Calculated properties

formula & symmetry & system & functional & remark & WF [eV] \\
\hline
Pt2Zn4AlSi & P-6m2 & (11-20) surface, 4.2 Å film & PBEsol & - & 4.6 \\
NiMn₃(1 0 0) surface & I4/mmm & d_slab = 5.2 Å & PBEsol & doubtful & 4.6 \\
Ni2Sn3 & R-3c & (10-11) surface, 10.5 Å film & EV93 & - & 3.7 \\
Ru₂TaGe(1 0 0) surface & I4/mmm & d_slab = 8.3 Å & r2SCAN & - & 4.5 \\
Ga₂Pt₂Ca & - & (100)-oriented film, ≈8-Å-thick layer, indices in the ordered crystal's lattice basis & PBEsol & - & 3.9 \\
Ca4InSb & P4/mmm & (101) surface, 17.2 Å film & PBEsol & - & 2.4 \\
GaV₄MgC₂(112̄0) surface & P6̄m2 & d_slab = 4.4 Å & HSEsol & - & 3.9 \\
Zn₂Ni₆N(1 1 1) surface & Fm3̄m & d_slab = 16.6 Å & r2SCAN & - & 5.3 \\
NiRhCaSi₂(1 0 0) surface & I4̄m2 & d_slab = 4.0 Å & LDA & - & 4.3 \\
VMoMnFeAl & R3m & (11-20) surface, 8.1 Å film & PBEsol & - & 4.8 \\
CuAg₅(0 1 0) surface & Cm & d_slab = 5.6 Å & PBEsol & - & 4.3 \\
YMg₂Sr(1 1 0) surface & P4/mmm & d_slab = 11.1 Å & r2SCAN+SOC & - & 3.3 \\
SrPdAuSn2 & P4/nmm & (100) surface, 7.0 Å film & PBEsol & - & 3.9 \\
TaMnTe2 & - & neutral Te vacancy (4-fold site) in a sheet, 32-atom cell & r2SCAN & doubtful & 4.4 \\
NiRh₂(101̄0) surface & P3̄m1 & d_slab = 6.8 Å & HSE06 & doubtful & 4.6 \\
Ag₅Au₆Ge(0 0 1) surface & Immm & d_slab = 6.1 Å & r2SCAN+SOC & - & 4.7 \\
Ni₂Pt₂CoSi₄ & - & (112̄0)-oriented film, t ≈ 8 Å, outermost Co atoms replaced with Ru & HSE06 & - & 4.9 \\
Sn₂InCu(1 1 0) surface & P4/mmm & d_slab = 4.5 Å & HSEsol & - & 4.5 \\
Co4Pt2Cu & R-3m & (11-20) surface, 6.5 Å film & PBEsol & - & 4.8 \\
AlZnCuPd(1 1 0) surface & F4̄3m & d_slab = 4.2 Å & r2SCAN+SOC & doubtful: the k-mesh, or the interpolation on it, may be too coarse & 4.7 \\
Bi₂Ti(0 1 0) surface & Fddd & d_slab = 5.1 Å & r2SCAN+D3(BJ)-ATM & - & 4.1 \\
V₂Ti₂ZrN₅(1 1 0) surface & I4/mmm & d_slab = 8.5 Å & HSE06 & - & 2.8 \\
SnAg₄Pd & - & (100)-oriented film, roughly 9 angstroms thick, using the ordered phase's crystallographic axes, outermost silver atoms replaced by gold & HSE06 & - & 4.9 \\
ZnAu₃(112̄0) surface & P6̄m2 & d_slab = 4.4 Å & PBEsol & - & 4.9 \\
Al₂CuAg₂(0 1 0) surface & Imm2 & d_slab = 3.8 Å & PBEsol & - & 4.2 \\
Pt₂ZrSr(1 1 0) surface & P4/mmm & d_slab = 9.6 Å & rMS-RPBEl & - & 2.7 \\
Cr₂CoTe₄ & - & (001)-oriented film, ≈12-Å-thick layer, indices in the ordered crystal's lattice basis & r2SCAN & - & 4.8 \\
Sn₂Ni₂ScLa(101̄0) surface & P3̄m1 & d_slab = 7.6 Å & HSE06 & - & 4.6 \\
CuSr₂Si(112̄0) surface & R3m & d_slab = 6.2 Å & HSE06 & - & 2.8 \\
InSbSe₂(101̄0) surface & R3̄m & d_slab = 4.8 Å & TASK & - & 4.5 \\
Sn₂Ni₃Sb(1 1 0) surface & Cmcm & d_slab = 17.7 Å & r2SCAN+rVV10 & - & 4.7 \\
SnPbSe₂(112̄0) surface & R3̄m & d_slab = 6.4 Å & HSE06 & - & 4.1 \\